Simulation summary

Task: estimate the DFT-r2SCAN result for MnIr<sub>4</sub>Ga (space group P-3m1, trigonal).
Answer: density 17.64 g cm⁻³, energy relative to competing phases 132 meV per atom, atomization energy per atom 5.97 eV per atom and Fermi-level density of states 0.70 per eV per atom

Q: What does r2SCAN+rVV10 give for Ti<sub>8</sub>Rh<sub>7</sub>Bi<sub>8</sub> (space group F-43m, cubic)?
A: The density is 9.80 g cm⁻³ and the atomization energy per atom is 4.89 eV per atom.

Task: estimate the DFT-r2SCAN result for Fe<sub>4</sub>Ge<sub>3</sub> (space group P-3m1, trigonal).
Answer: density 7.16 g cm⁻³, energy relative to competing phases 99 meV per atom, atomization energy per atom 4.29 eV per atom and Fermi-level density of states 0.23 per eV per atom

Task: estimate the DFT-r2SCAN result for Cr<sub>3</sub>Pt<sub>4</sub>Ga (space group Cmmm, orthorhombic).
Answer: density 14.40 g cm⁻³, energy relative to competing phases 8 meV per atom, atomization energy per atom 5.03 eV per atom and Fermi-level density of states 0.54 per eV per atom

Task: estimate the DFT-r2SCAN result for Ce<sub>3</sub>HfO<sub>8</sub> (space group Pm-3m, cubic).
Answer: density 7.91 g cm⁻³, energy relative to competing phases 63 meV per atom and atomization energy per atom 7.09 eV per atom

Q: What does DFT-r2SCAN give for Cr<sub>2</sub>GaGe (space group P4/nmm, tetragonal)?
A: The density is 6.53 g cm⁻³, the energy relative to competing phases is 77 meV per atom, the atomization energy per atom is 3.42 eV per atom and the Fermi-level density of states is 0.39 per eV per atom.

Q: What does DFT-r2SCAN give for BaGa<sub>2</sub>TiO<sub>6</sub> (space group P3m1, trigonal)?
A: The density is 5.88 g cm⁻³, the energy relative to competing phases is 37 meV per atom and the atomization energy per atom is 5.66 eV per atom.

Q: What does DFT-r2SCAN give for SrCrSnAs2 (space group I4mm)?
A: The density is 5.70 g cm⁻³, the energy relative to competing phases is 156 meV per atom, the atomization energy per atom is 3.40 eV per atom and the Fermi-level density of states is 0.11 per eV per atom.

Task: estimate the DFT-r2SCAN result for Sr<sub>3</sub>YTiO<sub>6</sub> (space group R-3c, rhombohedral).
Answer: density 5.18 g cm⁻³, energy relative to competing phases 35 meV per atom and atomization energy per atom 6.10 eV per atom

Q: What does DFT-r2SCAN give for GdIn<sub>3</sub>O<sub>6</sub> (space group Pca2<sub>1</sub>, orthorhombic)?
A: The density is 7.59 g cm⁻³, the energy relative to competing phases is 36 meV per atom and the atomization energy per atom is 5.11 eV per atom.

Q: What does DFT-r2SCAN give for RaRuO<sub>4</sub> (space group I4<sub>1</sub>/amd, tetragonal)?
A: The density is 6.04 g cm⁻³, the energy relative to competing phases is 35 meV per atom and the atomization energy per atom is 4.92 eV per atom.

Q: What does r2SCAN+U give for CdNiO<sub>2</sub> (space group R-3m, rhombohedral)?
A: The density is 7.66 g cm⁻³.

Q: What does DFT-r2SCAN give for L12 Fe3Ga (space group Pm-3m)?
A: The density is 8.16 g cm⁻³, the energy relative to competing phases is -26 meV per atom, the atomization energy per atom is 4.33 eV per atom and the Fermi-level density of states is 0.39 per eV per atom.

Task: estimate the r2SCAN+rVV10 result for AlMoO<sub>3</sub>(PO<sub>4</sub>) (space group P-1, triclinic).
Answer: density 4.03 g cm⁻³, energy relative to competing phases 16 meV per atom and atomization energy per atom 5.88 eV per atom

Q: What does DFT-r2SCAN give for baddeleyite-type TiO<sub>2</sub> (space group P2<sub>1</sub>/c, monoclinic)?
A: The density is 4.57 g cm⁻³, the energy relative to competing phases is 41 meV per atom and the atomization energy per atom is 6.74 eV per atom.
As measured, it has a density of 4.72 g/cm³ (akaogiite). As measured, TiO2 (phase not stated) has a cohesive energy of 1913 kJ/mol (enthalpy of atomisation at 298.15 K).

Q: What does DFT-r2SCAN give for Mn<sub>3</sub>GeC (space group I4/mcm, tetragonal)?
A: The density is 7.12 g cm⁻³, the energy relative to competing phases is 37 meV per atom, the atomization energy per atom is 4.35 eV per atom and the Fermi-level density of states is 0.31 per eV per atom.

Q: What does DFT-r2SCAN give for Mn<sub>4</sub>Ir<sub>3</sub>Ga (space group Pmmm, orthorhombic)?
A: The density is 12.92 g cm⁻³, the atomization energy per atom is 5.03 eV per atom and the Fermi-level density of states is 0.53 per eV per atom.

Q: What does DFT-r2SCAN give for Sr<sub>6</sub>Ge (space group P-31m, trigonal)?
A: The density is 2.71 g cm⁻³, the atomization energy per atom is 2.27 eV per atom and the Fermi-level density of states is 0.25 per eV per atom.

Task: estimate the DFT-r2SCAN result for NiGe3 (space group P-3m1).
Answer: density 6.53 g cm⁻³, energy relative to competing phases 58 meV per atom, atomization energy per atom 4.15 eV per atom and Fermi-level density of states 0.25 per eV per atom

Q: What does DFT-r2SCAN give for CuIn<sub>2</sub>Si<sub>2</sub>N<sub>5</sub> (space group Pbcn, orthorhombic)?
A: The density is 5.62 g cm⁻³, the energy relative to competing phases is 62 meV per atom and the atomization energy per atom is 4.77 eV per atom.

Q: What does r2SCAN+U+rVV10 give for Bi<sub>2</sub>FePdO<sub>6</sub> (space group P2<sub>1</sub>/c, monoclinic)?
A: The density is 9.13 g cm⁻³ and the energy relative to competing phases is 78 meV per atom.

Q: What does r2SCAN+rVV10 give for InTaF8 (space group R-3m)?
A: The density is 5.92 g cm⁻³, the energy relative to competing phases is 142 meV per atom and the atomization energy per atom is 4.89 eV per atom.

Q: What does DFT-HSE06 give for Rb2K3Ag4TbCu4F32 (space group P4)?
A: The density is 3.75 g cm⁻³ and the energy relative to competing phases is 31 meV per atom.

Q: What does DFT-r2SCAN give for HfIr<sub>12</sub>In<sub>3</sub>B<sub>2</sub> (space group P-4m2, tetragonal)?
A: The density is 18.05 g cm⁻³, the energy relative to competing phases is 13 meV per atom, the atomization energy per atom is 6.55 eV per atom and the Fermi-level density of states is 0.44 per eV per atom.

Task: estimate the DFT-r2SCAN result for W<sub>5</sub>Si<sub>2</sub> (space group Cmmm, orthorhombic).
Answer: density 15.63 g cm⁻³, energy relative to competing phases 222 meV per atom, atomization energy per atom 6.94 eV per atom and Fermi-level density of states 0.50 per eV per atom

Q: What does DFT-r2SCAN give for W<sub>3</sub>Pb (space group Pm-3n, cubic)?
A: The density is 18.25 g cm⁻³, the energy relative to competing phases is 826 meV per atom, the atomization energy per atom is 5.85 eV per atom and the Fermi-level density of states is 0.55 per eV per atom.

Q: What does r2SCAN+rVV10 give for ScSbS<sub>3</sub> (space group P2<sub>1</sub>/m, monoclinic)?
A: The density is 3.44 g cm⁻³ and the atomization energy per atom is 4.48 eV per atom.

Q: What does r2SCAN+rVV10 give for Mg<sub>5</sub>Se<sub>3</sub> (space group P3, trigonal)?
A: The density is 3.49 g cm⁻³, the energy relative to competing phases is 49 meV per atom, the atomization energy per atom is 3.20 eV per atom and the Fermi-level density of states is 0.11 per eV per atom.

Q: What does DFT-r2SCAN give for Ba<sub>4</sub>TiTa<sub>3</sub>O<sub>12</sub> (space group Im-3m, cubic)?
A: The density is 8.16 g cm⁻³, the energy relative to competing phases is 17 meV per atom, the atomization energy per atom is 6.78 eV per atom and the Fermi-level density of states is 0.21 per eV per atom.

Task: estimate the DFT-r2SCAN result for Co<sub>3</sub>Ga<sub>2</sub>Al<sub>2</sub> (space group R-3m, rhombohedral).
Answer: density 6.81 g cm⁻³, energy relative to competing phases 92 meV per atom, atomization energy per atom 4.17 eV per atom and Fermi-level density of states 0.46 per eV per atom

Task: estimate the DFT-r2SCAN result for CaIrO3-type NaNiF<sub>3</sub>.
Answer: density 4.20 g cm⁻³, energy relative to competing phases 15 meV per atom and atomization energy per atom 4.23 eV per atom

Task: estimate the DFT-r2SCAN result for Ca<sub>4</sub>O<sub>3</sub> (space group Pm-3m, cubic).
Answer: density 3.01 g cm⁻³, energy relative to competing phases 121 meV per atom, atomization energy per atom 5.05 eV per atom and Fermi-level density of states 0.02 per eV per atom